PBEsol+DMFT gives CsCl-type CoSi in Pm-3m (+0.5% uniaxial strain along [111]) a largest long-lived d-shell local moment in the paramagnetic state of 0.257 μ_B, a maximum instantaneous local moment of a d shell of 1.311 μ_B and a m*/m_band of 1.448.
LDA gives β-oxygen (O) (at 1.5 GPa) a magnetic moment per atom of 1.00 μB/atom.
MACE-MPA-0 (machine-learned potential) predicts that Ti2NbCoSi4 in Pmmm (remark: doubtful: it relaxed to a cell whose proportions differ from the given one's by over 8%) has a min. optical phonon freq. at Γ (imag. as negative) of -182.0 1/cm.
r2SCAN predicts that CrMnRh₄Al₂ in P4/mmm has a formation energy from the elements of -0.76 eV per atom.